compound, symmetry, functional, result, measured
intermetallic MgTaNb, P4/nmm, r2SCAN, volumetric mass density 8.48 g/cm3; energy relative to competing phases 189 meV atom⁻¹; atomization energy per atom 5.18 eV/atom; DOS at the Fermi level 1.10 per eV per atom, -
potassium strontium uranium oxide (K4SrU3O12), Im-3m, r2SCAN, volumetric mass density 5.80 g/cm3; energy relative to competing phases -9 meV atom⁻¹; atomization energy per atom 5.82 eV/atom, -
LaSbSiO6, P-31c, r2SCAN, volumetric mass density 5.62 g/cm3; energy relative to competing phases 33 meV atom⁻¹; atomization energy per atom 5.83 eV/atom, -
RbMnFeS3, C2221, r2SCAN, volumetric mass density 3.24 g/cm3; energy relative to competing phases 34 meV atom⁻¹; atomization energy per atom 3.96 eV/atom, -
NiTlBrCl2, I4/mcm, r2SCAN+U+rVV10, volumetric mass density 5.87 g/cm3; energy relative to competing phases 56 meV atom⁻¹, -
manganese iron oxide (Mn3Fe2O6), C2/m, r2SCAN+U, volumetric mass density 5.09 g/cm3; energy relative to competing phases 87 meV atom⁻¹, -
Zr6Ta4N5, Amm2, r2SCAN, volumetric mass density 10.13 g/cm3; atomization energy per atom 7.28 eV/atom; DOS at the Fermi level 0.462 per eV per atom, -
sodium vanadium chloride (NaVCl3), Pnnm, PBE, volumetric mass density 2.38 g/cm3; energy relative to competing phases 77 meV atom⁻¹; atomization energy per atom 3.55 eV/atom, -
nickel rhodium aluminum silicide (NiRh3AlSi3), P2_1, r2SCAN, volumetric mass density 7.82 g/cm3; energy relative to competing phases 27 meV atom⁻¹; atomization energy per atom 5.63 eV/atom; DOS at the Fermi level 0.08 per eV per atom, -
VF3, P6/mmm, r2SCAN, volumetric mass density 2.89 g/cm3, "VF3 (rhombohedral, R-3c): density = 3360 kg/m³"
magnesium titanium osmium silicide (MgTiOsSi), F-43m, PBE, volumetric mass density 8.31 g/cm3; energy relative to competing phases 212 meV atom⁻¹; atomization energy per atom 5.31 eV/atom, -
Y2Pt3Ge, P63/mmc, r2SCAN, volumetric mass density 12.53 g/cm3; energy relative to competing phases 82 meV atom⁻¹; atomization energy per atom 6.00 eV/atom; DOS at the Fermi level 0.33 per eV per atom, -
La3HfBi5, P63/mcm, r2SCAN+rVV10, volumetric mass density 10.04 g/cm3; energy relative to competing phases -50 meV atom⁻¹; atomization energy per atom 4.56 eV/atom; DOS at the Fermi level 0.34 per eV per atom, -
N2O4 (dinitrogen tetroxide), P-1, r2SCAN+rVV10, volumetric mass density 2.06 g/cm3; energy relative to competing phases 13 meV atom⁻¹; atomization energy per atom 3.72 eV/atom, "N2O4 (solid, Im-3): density = 1.979 g/cm³ (78 K)"
CrV4O4F2, P2/m, r2SCAN+U, volumetric mass density 4.74 g/cm3; energy relative to competing phases 88 meV atom⁻¹, -
potassium europium osmium phosphide (KEuOs4P4), P4/mmm, r2SCAN, volumetric mass density 9.38 g/cm3; energy relative to competing phases -6 meV atom⁻¹; atomization energy per atom 5.54 eV/atom; DOS at the Fermi level 0.46 per eV per atom, -